Calculated properties

With DFT (LDA), we obtain for a neutral Al-on-Ti antisite (site 2 of 4) in Ti4TaNb2Al9 [Pmmm] (32-atom cell) a density of states N(E) averaged over approximately E_F ± 0.4 eV of 0.592 states/eV per atom.
With PBE+D3(BJ), we obtain for a chlorine-for-selenium substitution (Cl(Se)) (next to 3 Sb) in hexagonal SbVSe4 [P-6m2, no. 187] (25% Cl) a density of states N(E) averaged over approximately E_F ± 0.4 eV of 0.333 states/eV per atom, a spin polarization P close to the Fermi level of -6.93 %, a total spin magnetic moment of the cell of 0.968 Bohr magnetons and a maximum local spin moment of 1.025 Bohr magnetons.
With DFT (LDA), we obtain for a bismuth-for-tellurium substitution (Bi(Te)) (next to 2 Mo and 1 V) in orthorhombic Mo3VS2Te6 [Pmm2, no. 25] (16.7% Bi) (remark: doubtful: the average over energy may be far from the value at the Fermi level itself, and can even change the other way) a density of states N(E) averaged over approximately E_F ± 0.4 eV of 0.394 states/eV per atom.
With DFT-PBEsol, we obtain for a bismuth-for-germanium substitution (Bi(Ge)) in orthorhombic W2GeSi3 [Amm2, no. 38] (25% Bi) a density of states N(E) averaged over approximately E_F ± 0.4 eV of 0.196 states/eV per atom.
With DFT-r2SCAN, we obtain for a phosphorus-for-selenium substitution (P(Se)) (8-fold site) in orthorhombic Cu3Se2 [Cmm2, no. 35] (1 in 12) a density of states N(E) averaged over approximately E_F ± 0.4 eV of 0.470 states/eV per atom.
With PBE+U, we obtain for rhombohedral CuIrO3 [R-3c, no. 167] a density of states N(E) averaged over approximately E_F ± 0.4 eV of 0.697 states/eV per atom.
Calculations on trigonal TiSnSe [P3m1, no. 156] with DFT-PBEsol yield a density of states N(E) averaged over approximately E_F ± 0.4 eV of 0.620 states/eV per atom.
With LAK, we obtain for cubic TiW [Pm-3m, no. 221] a density of states N(E) averaged over approximately E_F ± 0.4 eV of 1.425 states/eV per atom.
With DFT-r2SCAN, we obtain for a neutral niobium monovacancy (V(Nb)) in orthorhombic Ti3NbC2 [Imm2, no. 44] (24-atom cell) a density of states N(E) averaged over approximately E_F ± 0.4 eV of 0.593 states/eV per atom.
With DFT-PBE, we obtain for a gold-for-cobalt substitution (Au(Co)) in orthorhombic CoNiB2 [Amm2, no. 38] (16.7% Au) a density of states N(E) averaged over approximately E_F ± 0.4 eV of 0.419 states/eV per atom.
Calculations on P substituting for C in HfNbC2 [P3m1] (1 in 18) with DFT-PBEsol yield a density of states N(E) averaged over approximately E_F ± 0.4 eV of 0.363 states/eV per atom.
With DFT-PBEsol, we obtain for hexagonal Fe6GaBi [P-6m2, no. 187] a density of states N(E) averaged over approximately E_F ± 0.4 eV of 0.783 states/eV per atom, a spin polarization P close to the Fermi level of -18.04 % and a maximum local spin moment of 2.275 Bohr magnetons.
With DFT-PBE, we obtain for orthorhombic CoCuInSb [Pmn21, no. 31] a density of states N(E) averaged over approximately E_F ± 0.4 eV of 0.617 states/eV per atom.
With SCAN, we obtain for a molybdenum-for-hafnium substitution (Mo(Hf)) in rhombohedral HfNbCN [R3m, no. 160] (1 in 7) a density of states N(E) averaged over approximately E_F ± 0.4 eV of 0.310 states/eV per atom.
With WC, we obtain for an oxygen-for-nitrogen substitution (O(N)) (site 1 of 2) in orthorhombic Zr2TiN3 [Immm, no. 71] (16.7% O) a density of states N(E) averaged over approximately E_F ± 0.4 eV of 0.399 states/eV per atom.
Calculations on half-Heusler NiMnSb [F-43m] with DFT (LDA) yield a density of states N(E) averaged over approximately E_F ± 0.4 eV of 0.284 states/eV per atom, a spin polarization P close to the Fermi level of 71.01 % and a maximum local spin moment of 3.897 Bohr magnetons. When it is measured, the ordered moment is 3.85 μB (half-Heusler, for Mn, spin moment only, XMCD sum rules).
With DFT-PBEsol, we obtain for a barium-for-strontium substitution (Ba(Sr)) in tetragonal SrPd2As2 [I4/mmm, no. 139] (1 in 5) a density of states N(E) averaged over approximately E_F ± 0.4 eV of 0.435 states/eV per atom.
With PBE+D3(BJ), we obtain for a chlorine-for-sulfur substitution (Cl(S)) (site 1 of 6) in monoclinic Mo3ReS6Se2 [Cm, no. 8] (16.7% Cl) a density of states N(E) averaged over approximately E_F ± 0.4 eV of 0.197 states/eV per atom.
Calculations on a scandium-for-niobium substitution (Sc(Nb)) in cubic KSrNbPO6 [F-43m, no. 216] (1 in 4) with DFT-PBEsol yield a density of states N(E) averaged over approximately E_F ± 0.4 eV of 0.264 states/eV per atom.
Calculations on an indium-for-silicon substitution (In(Si)) in tetragonal LuRu2Si2 [I4/mmm, no. 139] (1 in 10) with DFT-PBE yield a density of states N(E) averaged over approximately E_F ± 0.4 eV of 0.508 states/eV per atom.
With DFT-PBEsol, we obtain for a zinc-for-silicon substitution (Zn(Si)) (next to 1 Co, 3 Ni and 3 Pt) in rhombohedral CoPt2NiSi2 [R3m, no. 160] (25% Zn) a density of states N(E) averaged over approximately E_F ± 0.4 eV of 0.712 states/eV per atom, a spin polarization P close to the Fermi level of -12.55 %, a total spin magnetic moment of the cell of 0.474 Bohr magnetons and a maximum local spin moment of 0.374 Bohr magnetons.
Calculations on a fluorine-for-oxygen substitution (F(O)) in rutile rhodium dioxide (1 in 16) with DFT-PBEsol yield a density of states N(E) averaged over approximately E_F ± 0.4 eV of 0.562 states/eV per atom.
Calculations on an iron-for-manganese substitution (Fe(Mn)) in orthorhombic CrMnSb2 [Pnnm, no. 58] (1 in 8) with DFT-PBEsol yield a density of states N(E) averaged over approximately E_F ± 0.4 eV of 0.664 states/eV per atom, a spin polarization P close to the Fermi level of -14.34 %, a total spin magnetic moment of the cell of 41.52 Bohr magnetons and a maximum local spin moment of 2.901 Bohr magnetons.
With DFT-PBEsol, we obtain for trigonal ScHf2C3 [P-3m1, no. 164] a density of states N(E) averaged over approximately E_F ± 0.4 eV of 0.316 states/eV per atom.